Computed values

When In4Bi2SeS7 (Cm) is calculated with DFT (PBEsol), the energy of formation is -0.43 eV/atom. We ran rMS-RPBEl on a neutral Sc interstitial in Sc5Pd2As (Fmmm) (32-atom cell, from the pure elements) (remark: doubtful: it includes the strain energy of another functional's geometry) and found that its defect formation energy is 3.54 eV. We ran hybrid DFT (HSE06) on Ru2Rh2NiAl5 (P4mm) and found that its calculated band gap is 0.00 eV. When the (110) surface plane of CsCl-type TiRu (12.9-Å-thick slab) is calculated with DFT (LDA) (remark: doubtful: it includes the strain energy of another functional's geometry), the surface energy is 3.08 J/m2. When BaAuAgGe2 (I-4m2) is calculated with DFT (PBEsol), the density of states within about 0.4 eV of the Fermi level is 0.366 states/eV per atom. When PdAu2Sn2Sb2 (C2/m) is calculated with AM05, the density of states within about 0.2 eV of the Fermi level is 0.431 states/eV per atom. We ran SCAN on VGeO4 (I4_1md) and found that its volume is 9.6 Å³/atom. We ran hybrid DFT (HSE06) on the (100) surface of KCaAs (P4/nmm) (7.6 Å film) and found that its electron affinity is 2.51 eV. We ran r2SCAN+D4 on the (010) surface plane of Ag2AsSe3 (Imm2) (18.0-Å-thick slab) (remark: doubtful) and found that its work function is 5.40 eV. When the (010) surface plane of Hf2ZrRhAu2Al3 (Amm2) (17.4-Å-thick slab) is calculated with hybrid DFT (HSE06), the calculated band gap is 0.00 eV. We ran hybrid DFT (HSE06) on the (010) surface plane of ordered TlCl0.6Br0.4 (C2/m) (6.6-Å-thick slab) and found that its electron affinity is 2.44 eV. When the point defect Zn_Tl^{×} in TlZnCl3 (Cc) (30-atom simulation cell) is calculated with HSEsol, the calculated widest gap near the Fermi level is 2.354 eV, the calculated gap between filled and empty levels is 1.870 eV, the net spin moment of the cell is 1 μB and the largest spin moment on one atom is 0.365 μB. We ran r2SCAN+SOC on the (110) surface plane of B2 LaTl (13.9-Å-thick slab) (remark: doubtful: it includes the strain energy of another functional's geometry) and found that its surface energy is 0.80 J/m2. We ran DFT (PBEsol) on a neutral C interstitial in VMo2 (I4/mmm) (27-atom cell, Mo-rich) (remark: doubtful) and found that its defect formation energy is 0.27 eV. When strontium zinc oxide (SrZnO2) (Pna2_1) is calculated with MACE-MPA-0 (machine-learned potential), the lowest optical phonon at the zone centre (negative if imaginary) is 57.70 cm⁻¹. When a (001) film of ScTiSi (about 7 Å thick (on the ordered crystal's own axes), with Y for the outermost Sc) is calculated with PBEsol+DMFT, the calculated band gap is 0.00 eV. We ran DFT (r2SCAN) on the (001) surface plane of W2Mo (I4/mmm) (9.4-Å-thick slab) and found that its density of states within about 0.2 eV of the Fermi level is 1.030 states/eV per atom. When the (100) surface plane of Ca4LaSe5 (I4/mmm) (8.3-Å-thick slab) is calculated with DFT (PBEsol) (remark: doubtful), the density of states within about 0.2 eV of the Fermi level is 0.282 states/eV per atom. When the (110) surface of AuZn2Ga (P4/mmm) (9.8 Å film) is calculated with DFT (PBEsol), the calculated band gap is 0.00 eV. We ran hybrid DFT (HSE06) on the (001) surface of Cs2PdH2 (Pnnm) (10.8 Å film) and found that its distance between the film's outermost nuclei is 8.320 Å and its shortest distance between two atoms is 1.684 Å. When the point defect V_P^{×} (site 2 of 2) in InAl5P2As4 (P3m1) (48-atom simulation cell) is calculated with DFT (r2SCAN), the mean outward shift of the defect site's first shell of neighbours is -0.124 Å and the largest shift of a host atom is 0.507 Å. We ran hybrid DFT (HSE06) on the point defect K_i^{×} in K2SnTeO6 (R3) (40-atom simulation cell) and found that its calculated widest gap near the Fermi level is 4.082 eV and its calculated gap between filled and empty levels is 0.000 eV. We ran hybrid DFT (HSE06) on the point defect Zn_Ga in CuGaSiSe4 (I-4) (sublattice concentration 1/5) (remark: doubtful: it includes the strain energy of another functional's geometry) and found that its substitution energy is 1.13 eV. We ran r2SCAN+rVV10 on PtNb2S6 (C2/m) and found that its density of states within about 0.2 eV of the Fermi level is 0.136 states/eV per atom.